r²SCAN+rVV10 gives the Pd_Sb defect in BiSbTe3 in P2/m (atomically ordered alloy) (remark: the spin is unsure) a unpaired electrons (charge 0) of 1, a unpaired electrons (charge -1) of 0.0, a unpaired electrons (charge -3) of 0.0 and a local moment on the Pd atom (charge 0, in its PAW sphere) of 0.25 μB.